HSE06 run on ferberite (FeWO4), (001) slab, d_slab = 9.8 Å finished: CBM depth below vacuum = 4.70 eV
r2SCAN run on cubic Cl6 Cs2 Mn1(110) surface [Fm-3m], d_slab = 3.6 Å finished: CBM depth below vacuum = 5.16 eV